Calculated properties

Ti6SeS5 [P-6m2], -0.75% biaxial strain in the (0001) plane; PET-OMat-S (machine-learned potential); energy relative to the unstrained cell: 1.078 meV/atom; mean in-plane stress, positive in tension: -1.588 GPa
high quartz (silica), -1% biaxial strain parallel to (0001); PET-OMat-S+D3(BJ) (machine-learned potential); energy relative to the unstrained cell: 1.213 meV/atom; mean in-plane stress, positive in tension: -1.392 GPa
orthorhombic W3GeSi5 [No. 42], +3% biaxial strain parallel to (001); PET-MAD-S 1.6 (machine-learned potential); energy relative to the unstrained cell: 30.67 meV/atom; mean in-plane stress, positive in tension: 11.41 GPa
cubic lutetium pyrosilicate [No. 227], +1% uniaxial deformation along [110], cell otherwise fixed; DFT-PBEsol; energy relative to the unstrained cell: 1.117 meV/atom; uniaxial stress, positive in tension: 4.216 GPa
BaSrZr2O6 [P4/mmm], -1.6% biaxial strain in the (110) plane; MACE-MPA-0+D3(BJ) (machine-learned potential); energy relative to the unstrained cell: 7.352 meV/atom; mean in-plane stress, positive in tension: -5.083 GPa
galena (lead sulfide), +4.5% [110] uniaxial strain; DFT-PBE; energy relative to the unstrained cell: 10.13 meV/atom; uniaxial stress, positive in tension: 2.703 GPa
CoCu [C2/m], +1.12% shear strain between [001] and [010]; EAM (force field); energy relative to the unstrained cell: 0.251 meV/atom; shear stress: 0.627 GPa
monoclinic ScInAl2N4 [No. 6], +1.5% biaxial strain parallel to (100); SevenNet-l3i5+D3(BJ) (machine-learned potential); energy relative to the unstrained cell: 4.685 meV/atom; mean in-plane stress, positive in tension: 3.929 GPa
defect chalcopyrite cadmium indium telluride [No. 82], +1.6% [001] uniaxial strain; SevenNet-l3i5 (machine-learned potential); energy relative to the unstrained cell: 0.545 meV/atom; uniaxial stress, positive in tension: 0.293 GPa
beta-tin selenide [No. 63], -1.5% biaxial strain parallel to (010); rev-vdW-DF2; energy relative to the unstrained cell: 4.839 meV/atom; mean in-plane stress, positive in tension: -1.951 GPa
trigonal GeSi5C6 [No. 157], +1% (10-10) biaxial strain, out-of-plane dimension fixed; PET-OMat-S (machine-learned potential); energy relative to the unstrained cell: 3.597 meV/atom; mean in-plane stress, positive in tension: 5.186 GPa
monoclinic In4GaSb5 [No. 8], +1.2% biaxial strain parallel to (001); DFT-PBE (remark: doubtful); energy relative to the unstrained cell: 1.929 meV/atom
Chevrel-phase Mo6SnS8, -0.8% biaxial strain parallel to (10-10); DFT-PBEsol; energy relative to the unstrained cell: 1.261 meV/atom; mean in-plane stress, positive in tension: -1.313 GPa
trigonal MgZnSe2 [No. 156], -0.8% biaxial strain parallel to (0001); DFT-PBE; energy relative to the unstrained cell: 1.061 meV/atom; mean in-plane stress, positive in tension: -0.769 GPa
α-Ta2C [P-3m1], -1.2% biaxial strain in the (0001) plane; DFT-r2SCAN (remark: doubtful: it includes the strain energy of another functional's geometry); energy relative to the unstrained cell: 13.74 meV/atom
rhombohedral AgNiAsCl [No. 160], +0.75% biaxial strain parallel to (0001); PET-MAD-S 1.6 (machine-learned potential); energy relative to the unstrained cell: 0.658 meV/atom; mean in-plane stress, positive in tension: 0.758 GPa
orthorhombic potassium metaantimonate [No. 62], -1.2% biaxial strain parallel to (100); DFT-PBEsol; energy relative to the unstrained cell: 4.080 meV/atom; mean in-plane stress, positive in tension: -4.117 GPa
Ga2SeS, freestanding sheet, both in-plane lattice constants changed by -0.5%; PET-OMAD-S (machine-learned potential); energy relative to the unstrained cell: 0.433 meV/atom; mean in-plane stress, positive in tension: -0.486 N/m
monoclinic Ti2SiGe [No. 12], +1% biaxial strain parallel to (001); PET-MAD-S 1.6 (machine-learned potential); energy relative to the unstrained cell: 2.120 meV/atom; mean in-plane stress, positive in tension: 2.156 GPa
tetragonal La3Si2 [No. 127], -2.4% (001) biaxial strain, out-of-plane dimension fixed; SevenNet-l3i5 (machine-learned potential); energy relative to the unstrained cell: 15.05 meV/atom; mean in-plane stress, positive in tension: -3.731 GPa
CuGaBr4, sheet, +1% biaxial strain in its plane; DFT-PBEsol; energy relative to the unstrained cell: 1.141 meV/atom; mean in-plane stress, positive in tension: 0.492 N/m
rhombohedral ZnSiPAs [No. 160], -3% biaxial strain parallel to (0001); SevenNet-l3i5 (machine-learned potential); energy relative to the unstrained cell: 12.00 meV/atom; mean in-plane stress, positive in tension: -3.143 GPa
monoclinic Ti4AlSi3 [No. 6], -2.4% biaxial strain parallel to (010); MACE-MPA-0 (machine-learned potential); energy relative to the unstrained cell: 14.01 meV/atom; mean in-plane stress, positive in tension: -6.433 GPa
orthorhombic Pb8S2Se3Te3 [No. 25], +2% [001] uniaxial strain; DFT-PBE; energy relative to the unstrained cell: 1.451 meV/atom; uniaxial stress, positive in tension: 0.650 GPa